Computed values

hexagonal ScTaN₂ (11-20) [P6₃/mmc], 6.1 Å slab; r²SCAN; average nearest-neighbor distance 2.071 Å; film thickness t from the outermost nuclear positions 4.639 Å; shortest interatomic contact 1.952 Å
orthorhombic CoC₄N₂H₄Cl₂ [Cmmm], atomically thin sheet, 3-layer; r²SCAN (remark: doubtful: the cells may be in different spin or electronic states, so their differences needn't come from the stated change); IP 5.29 eV
tetragonal YRhAu₂ [P4/mmm], Hf_Y defect, 1 out of 8; MVS; DOS within ~0.4 eV of E_F 0.252 states/eV per atom
monoclinic Na₂SrThTe₄ [P2/m], Sb_Te defect (next to 3 Na, 1 Sr and 2 Th), 1 out of 16; PBEsol; energy of substitution 2.18 eV
monoclinic Sr₄SbBr₅ [C2/m]; GAM (remark: doubtful: it includes the strain energy of another functional's geometry); formation energy from the elements -1.72 eV per atom
hexagonal NbW₄CrN₆ [P-6m2], Cr_W (q = 0) defect (site 2 of 2), 48-atom simulation cell; r²SCAN (remark: not the ground state); DOS within ~0.4 eV of E_F 0.471 states/eV per atom; spin polarisation of the electronic states near the Fermi level 26.41 %; net μ_spin per cell 10.32 Bohr magnetons; largest local spin magnetic moment μ_spin 2.483 Bohr magnetons
tetragonal Zr₂Pt₂AlBi [I-42d]; WC (remark: doubtful: it includes the strain energy of another functional's geometry); formation energy from the elements -0.92 eV per atom
MgAsSe3 [R-3]; r²SCAN+rVV10; onset energy of strong light absorption (abs. coeff. 10/μm) 2.225 eV; reflectivity at 589 nm 31.66 %; real refractive index (589 nm) 3.564; extinction coefficient κ (λ = 589 nm) 0.174; real refractive index (193 nm) 2.517; extinction coefficient κ (λ = 193 nm) 1.561